compound & symmetry & system & theory & remark & result \\
\hline
unsupported 8-cation-layer (110) slab cleaved from ferroelectric o-HfO$_{2}$ (Pca21) & - & polar axis [001], NH$_{3}$-covered surfaces (3 NH$_{3}$/36 Å² each) & LDA on r2SCAN+rVV10 geometries & not checked against measurements & surface energy γ (mean of both faces, relative to the crystal and free NH3 at 0 K) -0.03 J m⁻²; energy with respect to the bulk monoclinic (P21/c) phase and isolated NH$_{3}$ at 0 K 40.3 meV per cation; ΔE$_{bulk}$ of the parent phase relative to the m-phase (P21/c) 48.6 meV per cation; adsorption energy per NH$_{3}$ relative to the bare film (negative if favorable) -1.444 eV \\
vacuum-separated ZrO$_{2}$ (-111) slab containing 5 cation layers and constructed from the monoclinic structure (space group P21/c) & - & 1 O removed per 44 Å² of each surface, with 2 F added in place of each & PBEsol on r2SCAN+rVV10 geometries & not checked against measurements & surface energy γ (mean of both faces, relative to the crystal and free HF and H2O at 0 K) 0.29 J m⁻²; E − E$_{ref}$ (ref.: bulk monoclinic P21/c with isolated HF and H$_{2}$O at 0 K) 81.2 meV per cation; reaction energy ΔE$_{r}$ of the pristine film with HF, releasing H$_{2}$O, per O replaced by 2 F (negative if favourable) -2.185 eV; absolute electrostatic potential energy difference between the vacuum regions on either side of the slab 0.00 eV \\
unsupported w-ZnO(0001) film (P6_3mc, 2 cation layers) & - & 2×2 supercell, 2 OH⁻ adsorbed on the positive surface and as many H⁺ on the negative surface per 36 Å² cell & r2SCAN+rVV10 & not checked against measurements & surface energy γ (mean of both faces, relative to the crystal and free H2O at 0 K) 0.57 J m⁻²; energy with respect to bulk wurtzite (P63mc) and gas-phase H$_{2}$O at 0 K 323.9 meV per cation \\
RuAl & No. 221 & (5 -1 1) surface, unreconstructed, vicinal to Al-ended (100), second lowest-energy edge termination in PBEsol at midway chemical potentials, whose least coordinated atom is Al with 4 neighbours, with 1 more Al atom per period than the crystal and its terraces would have & r2SCAN+rVV10 on rescaled PBEsol geometries & not checked against measurements & surface energy γ (chemical potentials midway between the pure elements' limits) 2.19 J m⁻² \\
HfSi (201) & No. 62 & outer planes as cut: Hf/Hf/HfSi/Si at depths of 0.0/0.1/0.7/1.4 Å, axes: 6.9 × 3.8 × 5.2 Å & optB88-vdW//rev-vdW-DF2 & not checked against measurements & surface energy γ (at mid-range chemical potentials) 2.60 J m⁻² \\
unsupported 4-cation-layer (101) slab cleaved from ferroelectric o-Hf$_{0.5}$Zr$_{0.5}$O$_{2}$ (Pca21) & - & polarization along the c axis, alternating Hf/Zr layers, per 37 Å² surface cell: 3 adsorbed H$_{2}$O per side, 1 H⁺ moved from the positive to the negative side & HSE06 on r2SCAN+rVV10 geometries & not checked against measurements & surface energy γ (mean of both faces, relative to the crystal and free H2O at 0 K) -0.04 J m⁻²; energy with respect to the bulk monoclinic (P21/c) phase and isolated H$_{2}$O at 0 K 42.3 meV per cation; ΔE$_{bulk}$ of the parent phase relative to the m-phase (P21/c) 66.5 meV per cation; ΔE per cell for H$_{2}$O uptake by the bare film (ΔE < 0 is favorable) -7.959 eV \\
substrate-free film of 4 cation planes cut parallel to (100) from a halite-type AlN crystal (Fm-3m) & - & zero adsorbate coverage & PBEsol on r2SCAN+rVV10 geometries & not checked against measurements & surface energy γ (mean of both faces) 1.51 J m⁻²; energy difference ΔE relative to the bulk P63mc wurtzite polymorph 590.6 meV per cation; energy of the crystal that it was cut from relative to the bulk wurtzite (P63mc) phase 207.2 meV per cation; absolute electrostatic potential energy difference between the vacuum regions on either side of the slab 0.00 eV \\
unsupported (110) slab of rutile TiO$_{2}$ (space group P42/mnm) containing 3 cation layers & - & zero adsorbate coverage & r2SCAN+rVV10 & not checked against measurements & surface energy γ (mean of both faces) 1.17 J m⁻²; absolute electrostatic potential energy difference between the vacuum regions on either side of the slab 0.00 eV \\
substrate-free alpha-Al$_{2}$O$_{3}$ film (R-3c corundum) with (0001) orientation and 8 layers of cations & - & indexing cell: 4.8 × 4.8 × 13.0 Å, surface substitution: O → 2 Cl, count on each face: 1 per 20 Å² cell & r2SCAN on r2SCAN+rVV10 geometries & not checked against measurements & surface energy γ (mean of both faces, relative to the crystal and free HCl and H2O at 0 K) 1.61 J m⁻²; energy relative to the bulk α (corundum, R-3c) phase and free HCl and H2O at 0 K 245.9 meV per cation; reaction energy ΔE$_{r}$ of the pristine film with HCl, releasing H$_{2}$O, per O replaced by 2 Cl (negative if favourable) -0.371 eV; absolute electrostatic potential energy difference between the vacuum regions on either side of the slab 0.00 eV \\
Al$_{3}$Sc (110) & No. 221 & outer planes as cut: Al2/AlSc/Al2/AlSc at depths of 0.0/1.4/2.9/4.3 Å & rev-vdW-DF2 & not checked against measurements & surface energy γ (at mid-range chemical potentials) 1.50 J m⁻²; surface energy γ (Al-poor limit) 1.65 J m⁻²; surface energy γ (Al-rich limit) 1.36 J m⁻² \\
Nb & No. 229 & (6 5 -1) surface, vicinal to (110), no surface reconstruction & LDA on rescaled PBEsol geometries & not checked against measurements & surface energy γ 2.52 J m⁻² \\
β-Ga$_{2}$O$_{3}$(100) slab in vacuum (6 cation layers, bulk space group C2/m) & - & indexing cell: 12.2 × 3.0 × 5.8 Å, supercell: 2×1, surfaces: bare & one-shot HSE06 on r2SCAN+rVV10 orbitals and geometries & not checked against measurements & surface energy γ (mean of both faces) 0.54 J m⁻²; energy relative to the bulk β (C2/m) phase 99.3 meV per cation \\